DFT results

compound & space group & system & functional & remark & result \\
\hline
famatinite (Cu3SbS4) & - & uniaxially strained by +1% along [100] & r2SCAN & - & D(E) averaged from about 0.2 eV below to about 0.2 eV above EF 0.151 states/eV per atom; strain energy 0.318 meV/atom; uniaxial stress (tension positive) 0.507 GPa \\
Sr2AuP & R-3m & - & sX-LDA & - & calculated minimum direct band gap 0.759 eV \\
ordered Cs0.5Na0.5MgAs & P4mm, no. 99 & - & r2SCAN & - & unit-cell parameter a 4.478 Å; cell length c 8.732 Å; D_calc 3.360 g cm⁻³; avg. NN distance rNN 2.939 Å; mean interatomic distance between arsenic and its 4 nearest neighbouring atoms 2.703 Å \\
TaNbF8 & Cmmm & - & MS0 & doubtful: it includes the strain energy of another functional's geometry & mixing enthalpy with respect to I4/mmm NbF4 and I4/mmm TaF4 -34.45 meV/atom \\
VBr2 & P-3m1 & - & DD-r2SCANH & - & calculated VBM–CBM gap 4.6 eV \\
In3AsO4 & P63 & - & SevenNet-0 (machine-learned potential) & - & elastic constant C44 10.57 GPa; Poisson's ratio (Hill) 0.272; speed of sound (longitudinal, polycrystalline) 2.393 km/s; aggregate shear-wave velocity VS 1.339 km/s; Debye temperature ΘD from the average sound velocity 159.1 K \\
Sc2AsN & P4/mmm, no. 123 & - & HSE06 & - & V/N 16 Å3/atom \\
Hf3WO8 & Immm, no. 71 & using the Ir3WO8 cell parameters & HSE06 & doubtful & calculated VBM–CBM gap 0.6 eV \\